Relaxed structures from a DFT study of the reaction N-H* + BF3 → N-BF2* + HF (first ligand exchange) on β-Si3N4(0001) with 6.0 NH2 and 6.0 NH per nm²

They can include metastable forms, forms that only their symmetry keeps from distorting, and reference structures, such as a clean host or a free molecule. Many lattices were held, and may come from another functional. Learned potentials proposed many of the starting structures, and made any amorphous part.

A slab (1 B, 2 F, 44 H, 69 N and 45 Si atoms), relaxed in r2SCAN+rVV10 with the first 60 atoms held:
161
Lattice="13.1581 0 0 -6.5791 11.3953 0 0 0 22.5" pbc="T T F"
H 10.907 0.976 6
H 6.859 1.361 6
H 1.971 1.461 6
H 4.328 4.775 6
H 0.28 5.159 6
H 8.55 5.26 6
H -2.251 8.573 6
H 6.859 8.958 6
H 1.971 9.058 6
H 4.546 1.866 6.36
H -0.657 2.727 6.36
H 9.269 3.005 6.359
H -2.033 5.664 6.36
H 5.922 6.525 6.36
H 2.689 6.803 6.359
H 4.546 9.463 6.36
H -0.657 10.323 6.36
H -3.89 10.602 6.359
N 8.772 0 7.197
Si 10.487 0.212 7.197
Si 7.731 1.379 7.197
Si 1.52 2.207 7.197
N -0.203 2.392 7.197
N 4.609 2.426 7.197
N 8.752 2.779 7.197
N 2.193 3.798 7.197
Si 3.908 4.011 7.197
Si 1.152 5.177 7.197
Si 8.099 6.006 7.197
N -1.97 6.225 7.197
N 6.376 6.191 7.197
N 2.173 6.577 7.197
N -4.386 7.597 7.197
Si -2.672 7.809 7.197
Si 7.731 8.975 7.197
Si 1.52 9.804 7.197
N -0.203 9.989 7.197
N 4.609 10.023 7.197
N -4.406 10.375 7.197
N 4.386 0 8.649
N 10.985 1.02 8.649
N 1.97 1.372 8.649
N 6.783 1.406 8.649
Si 5.059 1.591 8.649
Si -1.152 2.42 8.649
Si 9.251 3.586 8.649
N -2.193 3.799 8.649
N 4.406 4.818 8.649
N 0.203 5.205 8.649
N 8.549 5.171 8.649
Si -1.52 5.389 8.649
Si 5.427 6.218 8.649
Si 2.672 7.384 8.649
N 4.386 7.597 8.649
N -2.173 8.617 8.649
N 1.97 8.969 8.649
N 6.782 9.003 8.649
Si 5.059 9.188 8.649
Si -1.152 10.017 8.649
Si -3.908 11.183 8.649
Si 10.496 0.191 10.099
Si 7.744 1.384 10.077
Si 1.504 2.209 10.1
N -0.22 2.39 10.092
N 4.614 2.421 10.084
N 8.758 2.788 10.095
N 2.194 3.798 10.126
Si 3.912 4.004 10.099
Si 1.159 5.186 10.099
Si 8.091 6.009 10.104
N -1.959 6.21 10.094
N 6.363 6.193 10.093
N 2.181 6.588 10.091
N -4.372 7.598 10.135
Si -2.646 7.807 10.125
Si 7.743 8.98 10.1
Si 1.493 9.799 10.104
N -0.226 9.995 10.117
N 4.62 10.003 10.098
N -4.402 10.386 10.089
N 2.194 11.389 10.127
N 6.785 1.413 11.517
Si 5.058 1.583 11.528
Si -1.17 2.401 11.549
N 0.214 5.198 11.548
Si -1.506 5.363 11.542
Si -3.916 11.199 11.543
N 4.375 0.006 11.599
N 10.996 0.988 11.553
N 1.944 1.376 11.554
Si 9.229 3.599 11.562
N 10.948 3.779 11.64
N 4.422 4.789 11.558
N 8.521 5.168 11.559
Si 5.421 6.203 11.558
Si 2.665 7.395 11.553
N 4.385 7.592 11.643
N -2.132 8.592 11.601
N 1.919 8.959 11.561
N 6.806 9.013 11.557
Si 5.089 9.174 11.559
Si -1.154 10.025 11.614
Si 7.769 1.3 12.913
N -0.175 2.421 12.932
N 4.554 2.423 12.942
N -2.006 6.209 12.921
N 6.427 6.217 12.94
N 2.187 6.494 12.922
N 4.588 10.029 12.948
N -4.394 10.324 12.929
Si 10.51 0.202 13.016
Si 1.515 2.203 13.017
N 8.717 2.71 12.955
Si 3.895 4.013 13.015
Si 1.141 5.147 13.012
Si 8.124 6.012 13.025
Si 7.743 8.956 13.019
Si 1.517 9.788 13.029
N -0.174 10.172 13.037
Si -2.656 7.773 13.064
N 2.226 11.366 13.15
N 2.193 3.784 13.172
N -4.372 7.597 13.159
H 4.031 1.784 13.552
H 9.493 2.637 13.619
H -0.511 3.102 13.615
H -2.383 5.58 13.628
H 2.954 6.429 13.595
H 6.092 6.902 13.62
H 4.137 9.403 13.62
H -3.678 10.42 13.644
H 5.881 1.804 14.193
N 6.637 1.109 14.286
B -0.586 10.96 14.271
N 10.907 1.123 14.423
N 2.054 1.388 14.429
N 4.342 4.913 14.416
N 0.148 5.08 14.423
N 8.695 5.192 14.425
H 1.87 7.944 14.419
N 2.127 8.923 14.39
N 6.756 8.88 14.43
F -1.955 11.17 14.445
H 5.318 5.148 14.537
H 1.753 0.441 14.607
H 11.883 1.354 14.56
H 8.384 4.256 14.632
H -0.516 5.826 14.58
N -2.141 8.328 14.597
H 6.072 9.606 14.586
H -1.155 8.532 14.709
H -2.656 9.057 15.069
H 7.098 1.223 15.185
H 10.494 0.763 15.275
H 2.091 1.939 15.275
H 3.92 4.603 15.281
H 0.649 4.853 15.273
H 8.83 5.756 15.252
H 7.235 8.617 15.281
H 1.868 9.371 15.261
F -0.061 10.411 15.46

A slab (1 B, 2 F, 44 H, 69 N and 45 Si atoms), relaxed in r2SCAN+rVV10 with the first 60 atoms held:
161
Lattice="13.1581 0 0 -6.5791 11.3953 0 0 0 22.5" pbc="T T F"
H 10.907 0.976 6
H 6.859 1.361 6
H 1.971 1.461 6
H 4.328 4.775 6
H 0.28 5.159 6
H 8.55 5.26 6
H -2.251 8.573 6
H 6.859 8.958 6
H 1.971 9.058 6
H 4.546 1.866 6.36
H -0.657 2.727 6.36
H 9.269 3.005 6.359
H -2.033 5.664 6.36
H 5.922 6.525 6.36
H 2.689 6.803 6.359
H 4.546 9.463 6.36
H -0.657 10.323 6.36
H -3.89 10.602 6.359
N 8.772 0 7.197
Si 10.487 0.212 7.197
Si 7.731 1.379 7.197
Si 1.52 2.207 7.197
N -0.203 2.392 7.197
N 4.609 2.426 7.197
N 8.752 2.779 7.197
N 2.193 3.798 7.197
Si 3.908 4.011 7.197
Si 1.152 5.177 7.197
Si 8.099 6.006 7.197
N -1.97 6.225 7.197
N 6.376 6.191 7.197
N 2.173 6.577 7.197
N -4.386 7.597 7.197
Si -2.672 7.809 7.197
Si 7.731 8.975 7.197
Si 1.52 9.804 7.197
N -0.203 9.989 7.197
N 4.609 10.023 7.197
N -4.406 10.375 7.197
N 4.386 0 8.649
N 10.985 1.02 8.649
N 1.97 1.372 8.649
N 6.783 1.406 8.649
Si 5.059 1.591 8.649
Si -1.152 2.42 8.649
Si 9.251 3.586 8.649
N -2.193 3.799 8.649
N 4.406 4.818 8.649
N 0.203 5.205 8.649
N 8.549 5.171 8.649
Si -1.52 5.389 8.649
Si 5.427 6.218 8.649
Si 2.672 7.384 8.649
N 4.386 7.597 8.649
N -2.173 8.617 8.649
N 1.97 8.969 8.649
N 6.782 9.003 8.649
Si 5.059 9.188 8.649
Si -1.152 10.017 8.649
Si -3.908 11.183 8.649
N 8.771 0 10.117
Si 10.489 0.207 10.098
Si 7.74 1.39 10.098
Si 1.507 2.207 10.1
N -0.218 2.392 10.093
N 4.615 2.409 10.095
N 8.76 2.793 10.094
N 2.192 3.798 10.126
Si 3.912 3.995 10.1
Si 1.158 5.188 10.1
Si 8.086 6.007 10.1
N -1.961 6.213 10.095
N 6.361 6.19 10.094
N 2.177 6.593 10.095
N -4.384 7.596 10.126
Si -2.664 7.798 10.101
Si 7.74 8.984 10.1
Si 1.509 9.805 10.1
N -0.217 9.983 10.101
N 4.611 10.011 10.098
N -4.397 10.387 10.094
N 10.973 1.024 11.543
N 6.797 1.417 11.55
Si 5.072 9.176 11.548
N 1.961 1.374 11.55
Si 5.08 1.584 11.558
Si -1.162 2.414 11.553
Si 9.248 3.604 11.555
N 4.407 4.796 11.552
N 0.213 5.212 11.551
N 8.53 5.176 11.553
Si -1.504 5.392 11.56
Si 5.41 6.199 11.55
Si 2.661 7.396 11.561
N 4.383 7.589 11.648
N -2.173 8.601 11.557
N 1.969 8.981 11.556
N 6.793 8.997 11.553
Si -1.152 9.995 11.571
Si -3.904 11.197 11.553
N -2.192 3.805 11.653
N -2.183 11.388 11.66
N -0.155 2.406 12.936
N 4.581 2.455 12.94
N 8.742 2.74 12.941
N 6.418 6.203 12.933
N -2.01 6.264 12.943
N 2.164 6.513 12.94
N 4.595 10.074 12.921
N -4.415 10.329 12.935
Si 10.488 0.239 13.009
Si 7.728 1.367 13.009
Si 1.542 2.202 13.014
Si 3.9 4.019 13.018
Si 1.14 5.145 13.014
Si 8.112 5.999 13.016
Si -2.692 7.829 13.02
Si 7.731 8.959 13.006
Si 1.553 9.824 13.013
N -0.144 9.98 12.967
N 8.787 0.014 13.125
N 2.197 3.79 13.168
N 8.758 7.589 13.166
H 4.167 1.823 13.628
H 9.495 2.7 13.628
H -0.48 3.1 13.614
H -2.409 5.628 13.634
H 2.922 6.464 13.622
H -3.648 10.256 13.609
H -0.489 10.657 13.65
H 6.012 6.783 13.66
H 4.931 9.625 13.766
N 10.925 1.1 14.434
N 6.741 1.26 14.42
N 2.118 1.381 14.42
N 4.333 4.923 14.422
N 0.132 5.036 14.413
N 8.67 5.182 14.429
N -2.323 8.772 14.416
N 2.108 9.02 14.457
H 3.12 9.048 14.507
N 6.756 8.978 14.46
H 1.854 0.416 14.557
H 11.89 1.361 14.577
H 6.075 1.999 14.597
H 8.363 4.232 14.589
H 5.311 5.05 14.636
H -0.498 5.81 14.57
H -1.345 8.916 14.625
H 6.56 9.903 14.827
H 7.161 8.423 15.205
H -2.808 8.454 15.246
H 10.461 0.82 15.287
H 7.221 0.97 15.261
H 2.077 1.914 15.278
H 3.789 4.738 15.254
H 0.655 4.844 15.259
H 8.681 5.726 15.281
B 1.563 8.029 15.267
F 0.248 7.866 15.44
F 2.332 7.239 16.033

A slab (1 B, 2 F, 44 H, 69 N and 45 Si atoms), relaxed in r2SCAN+rVV10 with the first 60 atoms held:
161
Lattice="13.1581 0 0 -6.5791 11.3953 0 0 0 22.5" pbc="T T F"
H 10.907 0.976 6
H 6.859 1.361 6
H 1.971 1.461 6
H 4.328 4.775 6
H 0.28 5.159 6
H 8.55 5.26 6
H -2.251 8.573 6
H 6.859 8.958 6
H 1.971 9.058 6
H 4.546 1.866 6.36
H -0.657 2.727 6.36
H 9.268 3.005 6.359
H -2.033 5.664 6.36
H 5.922 6.525 6.36
H 2.69 6.803 6.359
H 4.546 9.463 6.36
H -0.657 10.323 6.36
H -3.89 10.602 6.359
N 8.772 0 7.197
Si 10.487 0.212 7.197
Si 7.731 1.378 7.197
Si 1.52 2.207 7.197
N -0.203 2.392 7.197
N 4.609 2.426 7.197
N 8.752 2.779 7.197
N 2.193 3.798 7.197
Si 3.908 4.011 7.197
Si 1.152 5.177 7.197
Si 8.099 6.006 7.197
N -1.97 6.225 7.197
N 6.376 6.19 7.197
N 2.173 6.577 7.197
N -4.386 7.597 7.197
Si -2.672 7.809 7.197
Si 7.731 8.975 7.197
Si 1.52 9.804 7.197
N -0.203 9.989 7.197
N 4.609 10.023 7.197
N -4.406 10.375 7.197
N 4.386 0 8.649
N 10.985 1.02 8.649
N 1.97 1.372 8.649
N 6.782 1.406 8.649
Si 5.059 1.591 8.649
Si -1.152 2.42 8.649
Si 9.251 3.586 8.649
N -2.193 3.798 8.649
N 4.406 4.818 8.649
N 0.203 5.205 8.649
N 8.549 5.171 8.649
Si -1.52 5.39 8.649
Si 5.427 6.218 8.649
Si 2.672 7.384 8.649
N 4.386 7.597 8.649
N -2.173 8.617 8.649
N 1.97 8.969 8.649
N 6.782 9.003 8.649
Si 5.059 9.188 8.649
Si -1.152 10.017 8.649
Si -3.908 11.183 8.649
Si 10.492 0.202 10.102
Si 7.738 1.39 10.102
Si 1.505 2.208 10.102
N -0.219 2.392 10.095
N 4.616 2.413 10.094
N 8.761 2.791 10.094
N 2.192 3.799 10.129
Si 3.913 3.998 10.101
Si 1.158 5.189 10.102
Si 8.086 6.007 10.101
N -1.961 6.212 10.095
N 6.361 6.19 10.094
N 2.182 6.591 10.095
N -4.386 7.597 10.129
Si -2.665 7.797 10.102
Si 7.739 8.987 10.101
Si 1.505 9.804 10.101
N -0.219 9.988 10.094
N 4.616 10.01 10.095
N -4.4 10.39 10.094
N 2.192 11.393 10.129
N 4.383 0.003 11.644
N 10.99 1.002 11.555
N 1.951 1.378 11.556
N 6.795 1.421 11.554
Si 5.077 1.588 11.556
Si -1.163 2.408 11.558
Si 9.246 3.602 11.556
N -2.192 3.798 11.648
N 4.41 4.801 11.555
N 0.217 5.224 11.558
N 8.532 5.176 11.555
Si -1.505 5.386 11.557
Si 5.418 6.204 11.555
Si 2.672 7.397 11.554
N 4.389 7.596 11.649
N -2.17 8.6 11.555
N 1.947 8.968 11.562
N 6.796 9.015 11.554
Si 5.078 9.183 11.552
Si -1.169 10.008 11.552
Si -3.914 11.201 11.555
N -0.158 2.419 12.939
N 4.571 2.452 12.94
N 8.748 2.731 12.938
N 6.424 6.218 12.936
N -2.018 6.252 12.937
N 2.195 6.517 12.945
N -0.166 10.027 12.934
N 4.563 10.054 12.929
N -4.406 10.324 12.937
Si 10.475 0.233 13.02
Si 7.72 1.369 13.021
Si 1.537 2.209 13.02
Si 3.901 4.019 13.017
Si 1.145 5.159 13.02
Si 8.118 6.007 13.019
Si -2.682 7.825 13.02
Si 7.725 8.961 13.017
Si 1.524 9.832 13.004
N 8.771 0.005 13.156
N 2.196 3.799 13.178
N -4.387 7.598 13.181
H 4.161 1.819 13.628
H 9.502 2.686 13.626
H -0.501 3.09 13.627
H -2.434 5.619 13.621
H 2.991 6.395 13.579
H 6.079 6.891 13.621
H -3.648 10.278 13.619
H -0.505 10.708 13.615
H 4.254 9.417 13.658
H 1.86 7.93 14.294
N 10.898 1.118 14.434
N 6.739 1.272 14.434
N 2.104 1.38 14.424
N 4.333 4.937 14.416
N 0.145 5.099 14.424
N 8.68 5.178 14.426
N -2.243 8.729 14.424
N 1.955 8.937 14.438
N 6.723 8.9 14.428
H 1.796 0.426 14.56
H 11.872 1.331 14.596
H 6.083 2.017 14.62
H 8.37 4.227 14.571
H 5.313 5.138 14.563
H -0.523 5.847 14.55
H -1.262 8.934 14.563
H 6.122 9.695 14.6
H 10.427 0.812 15.276
H 7.232 0.98 15.268
H 2.046 1.913 15.282
H 3.882 4.645 15.273
H 0.644 4.906 15.284
H 8.641 5.717 15.281
H -2.679 8.415 15.281
H 7.22 8.639 15.27
B 2.169 9.341 15.752
F 2.259 10.628 16.125
F 2.309 8.46 16.748

A slab (1 B, 2 F, 44 H, 69 N and 45 Si atoms), relaxed in r2SCAN+rVV10 with the first 60 atoms held:
161
Lattice="13.1581 0 0 -6.5791 11.3953 0 0 0 22.5" pbc="T T F"
H 10.907 0.976 6
H 6.859 1.361 6
H 1.971 1.461 6
H 4.328 4.775 6
H 0.28 5.159 6
H 8.55 5.26 6
H -2.251 8.573 6
H 6.859 8.958 6
H 1.971 9.058 6
H 4.546 1.866 6.36
H -0.657 2.727 6.36
H 9.268 3.005 6.359
H -2.033 5.664 6.36
H 5.922 6.525 6.36
H 2.69 6.803 6.359
H 4.546 9.463 6.36
H -0.657 10.323 6.36
H -3.89 10.602 6.359
N 8.772 0 7.197
Si 10.487 0.212 7.197
Si 7.731 1.378 7.197
Si 1.52 2.207 7.197
N -0.203 2.392 7.197
N 4.609 2.426 7.197
N 8.752 2.779 7.197
N 2.193 3.798 7.197
Si 3.908 4.011 7.197
Si 1.152 5.177 7.197
Si 8.099 6.006 7.197
N -1.97 6.225 7.197
N 6.376 6.19 7.197
N 2.173 6.577 7.197
N -4.386 7.597 7.197
Si -2.672 7.809 7.197
Si 7.731 8.975 7.197
Si 1.52 9.804 7.197
N -0.203 9.989 7.197
N 4.609 10.023 7.197
N -4.406 10.375 7.197
N 4.386 0 8.649
N 10.985 1.02 8.649
N 1.97 1.372 8.649
N 6.782 1.406 8.649
Si 5.059 1.591 8.649
Si -1.152 2.42 8.649
Si 9.251 3.586 8.649
N -2.193 3.798 8.649
N 4.406 4.818 8.649
N 0.203 5.205 8.649
N 8.549 5.171 8.649
Si -1.52 5.39 8.649
Si 5.427 6.218 8.649
Si 2.672 7.384 8.649
N 4.386 7.597 8.649
N -2.173 8.617 8.649
N 1.97 8.969 8.649
N 6.782 9.003 8.649
Si 5.059 9.188 8.649
Si -1.152 10.017 8.649
Si -3.908 11.183 8.649
Si 10.492 0.201 10.102
Si 7.738 1.39 10.102
Si 1.505 2.208 10.102
N -0.22 2.393 10.095
N 4.616 2.413 10.094
N 8.761 2.791 10.094
N 2.192 3.799 10.129
Si 3.913 3.998 10.101
Si 1.158 5.189 10.102
Si 8.086 6.007 10.101
N -1.961 6.211 10.095
N 6.361 6.19 10.093
N 2.182 6.59 10.094
N -4.385 7.597 10.128
Si -2.665 7.797 10.102
Si 7.739 8.987 10.101
Si 1.505 9.804 10.101
N -0.219 9.988 10.094
N 4.616 10.01 10.095
N -4.4 10.39 10.094
N 2.192 11.393 10.128
N 4.383 0.003 11.643
N 10.991 1.001 11.556
N 1.95 1.378 11.556
N 6.795 1.422 11.554
Si 5.076 1.588 11.556
Si -1.163 2.408 11.558
Si 9.246 3.602 11.556
N -2.193 3.798 11.648
N 4.411 4.8 11.554
N 0.217 5.224 11.558
N 8.532 5.176 11.554
Si -1.505 5.385 11.557
Si 5.419 6.204 11.555
Si 2.672 7.397 11.553
N 4.389 7.597 11.648
N -2.169 8.6 11.555
N 1.947 8.967 11.562
N 6.796 9.015 11.555
Si 5.079 9.184 11.552
Si -1.17 10.008 11.552
Si -3.915 11.201 11.555
N -0.158 2.419 12.94
N 4.571 2.452 12.94
N 8.749 2.73 12.938
N 6.424 6.218 12.936
N -2.02 6.251 12.937
N 2.197 6.515 12.944
N -0.166 10.029 12.933
N 4.563 10.053 12.931
N -4.406 10.324 12.937
Si 10.475 0.232 13.021
Si 7.72 1.369 13.021
Si 1.537 2.209 13.021
Si 3.902 4.019 13.017
Si 1.146 5.158 13.02
Si 8.118 6.007 13.019
Si -2.682 7.825 13.02
Si 7.726 8.961 13.018
Si 1.524 9.832 13.003
N 8.771 0.005 13.158
N 2.196 3.798 13.177
N -4.387 7.597 13.18
H 4.158 1.819 13.627
H 9.503 2.684 13.625
H -0.5 3.091 13.629
H -2.441 5.618 13.619
H 2.995 6.39 13.576
H 6.082 6.894 13.62
H -3.649 10.279 13.62
H -0.504 10.713 13.613
H 4.246 9.416 13.655
H 1.861 7.921 14.269
N 10.896 1.118 14.435
N 6.737 1.273 14.433
N 2.105 1.379 14.424
N 4.334 4.939 14.415
N 0.145 5.104 14.424
N 8.68 5.177 14.424
N -2.241 8.728 14.424
N 1.953 8.927 14.429
N 6.725 8.898 14.429
H -0.531 5.849 14.532
H 1.794 0.427 14.562
H 11.87 1.334 14.598
H 6.079 2.016 14.617
H 8.373 4.225 14.566
H 5.313 5.142 14.559
H -1.26 8.937 14.557
H 6.117 9.687 14.599
H 10.426 0.811 15.278
H 7.229 0.98 15.268
H 2.05 1.915 15.281
H 3.883 4.648 15.273
H 0.65 4.945 15.287
H 8.636 5.714 15.281
H -2.669 8.407 15.282
H 7.225 8.643 15.272
B 2.155 9.311 15.751
F 2.244 10.593 16.142
F 2.28 8.413 16.734
